Compound; System; Functional; dTS(C-H), breaking bond [angstrom]; Length of the forming H-O bond in the transition state [angstrom]; Magnitude of the TS imaginary frequency with the slab atoms held fixed [cm^-1]; q_Bader(ads) at the TS [e]; ΔE_ZPE‡ for the forward reaction [eV]
reaction Rh(acac)(cod)* + O* → Rh(cyclo[CCH2CH2CHCHCH2CH2CH])(acac)* + OH* on Rh(100); acac: acetylacetonate, cod: 1,5-cyclooctadiene; rev-vdW-DF2; 1.35; 1.41; 1263; -1.01; -0.13